DFT results

Task: estimate the PBE result for intermetallic WCrCuAl₅ in P4/mmm.
Answer: formation energy from the elements -0.12 eV per atom

Q: What does PBE give for cubic dititanium carbide (-3% biaxial strain in (001), no Poisson relaxation)?
A: The mean nearest-neighbor separation is 2.074 Å, the distance from titanium to the closest atom in its first coordination shell is 2.074 Å and the distance from Ti to its farthest first-shell neighbor is 2.094 Å.

Q: What does HSE06@PBE give for Ge3 O8 Zr1 in C222 (biaxial ε∥ = -0.5%, (001) plane)?
A: The calculated band-gap energy is 3.94 eV.

Task: estimate the optB88-vdW result for ordered In₀.₅Ga₀.₅S in P6₃mc.
Answer: volume per atom 24.7 Å^3/atom

Q: What does SevenNet-0 (machine-learned potential) give for ordered InGa₀.₅Al₀.₅S₃ in Cm?
A: The polycrystalline shear modulus in the Voigt-Reuss-Hill approximation is 20.63 GPa, the Hill-averaged Young's modulus is 54.95 GPa, the Poisson's ratio (Voigt–Reuss–Hill average) is 0.332, the longitudinal sound velocity vl (polycrystalline) is 4.534 km/s, the polycrystalline shear wave velocity is 2.275 km/s and the Debye temperature derived from elastic moduli is 272.8 K.

Q: What does PBEsol give for Al3 B1 In2 N6 in Cm?
A: The volume per atom is 11.1 Å^3/atom.

Q: What does PBE+D3(BJ) give for CuAu-ordered Ga2AsSb in P-4m2 (on the lattice of Ga2PSb)?
A: The polycrystalline shear modulus in the Voigt-Reuss-Hill approximation is 37.42 GPa, the Hill-averaged Young's modulus is 96.26 GPa, the C11 is 133.1 GPa, the C12 is 34.80 GPa, the C13 is 57.83 GPa and the C33 is 108.4 GPa.

Q: What does r2SCAN+D3(BJ) give for S1 Se3 Sn1 Zr1 in Pm?
A: The mean distance d_avg of the 6 nearest atoms from the Zr site is 2.669 Å.

Task: estimate the PET-OMAD-S (machine-learned potential) result for InAlO₃ (indium aluminum oxide) in R3c (uniaxial [11̄00] strain of +1.5%, laterally clamped).
Answer: energy relative to the unstrained structure 2.526 meV atom⁻¹ and uniaxial stress (tension positive) 5.189 GPa

Q: What does r2SCAN give for ordered ScTa₀.₅Nb₀.₅O₄ in I4̄ (-3% biaxial strain in (001), no Poisson relaxation)?
A: The mean nearest-neighbor separation is 1.911 Å, the distance from tantalum to the closest atom in its first coordination shell is 1.880 Å and the distance from Ta to its farthest first-shell neighbor is 1.880 Å.

Task: estimate the LDA result for an ultrathin sheet of boron nitride.
Answer: valence band maximum below the vacuum level 6.08 eV

Q: What does r2SCAN+rVV10 give for GST in P1̄ (P1̄ ordering, 50% unlike pairs) (remark: doubtful: it includes the strain energy of another functional's geometry)?
A: The formation energy from the elements is -0.05 eV per atom.
Experimentally, Ge2Sb2Te5 (layered tetradymite-like, P-3m1) has a formation enthalpy of -0.1107 eV/atom (298 K, silver-saturated, extrapolated from 455-505 K, EMF of galvanic cells).